Within HSE06, NaCaB5O9 [P21/c] is found to have a calculated band gap of 7.3 eV. Within r²SCAN+rVV10, Sb(HF2)F4 [C2/m] is found to have a mean Bader basin volume (Sb) of 8.3 Å³, a mean Bader basin volume (H) of 0.9 Å³ and a mean Bader basin volume (F) of 15.4 Å³. Within r2SCAN, LiSr2Pt4Ge3 [P-4m2] is found to have a width of hyperbolic range of 0.00 eV and a mean interband ε2 from 800 to 2500 nm of 32. Within r²SCAN+rVV10, C16H24Br2N4O2S2 [P-1] is found to have an electron effective mass of 4.20 electron masses.